Simulation summary

Calculations on Y3CuN (Cmcm) with r2SCAN yield a mean Bader atomic volume of yttrium of 18.3 Å³, a mean Bader atomic volume of copper of 32.4 Å³ and a mean Bader atomic volume of nitrogen of 16.8 Å³.
With r²SCAN+U, we obtain for monoclinic Co$_{6}$Zn$_{2}$Sr$_{12}$O$_{25}$ (C2/m, no. 12) a mean Bader atomic volume of strontium of 16.0 Å³, a mean Bader atomic volume of zinc of 10.0 Å³, a mean Bader atomic volume of cobalt of 8.0 Å³ and a mean Bader atomic volume of oxygen of 13.5 Å³.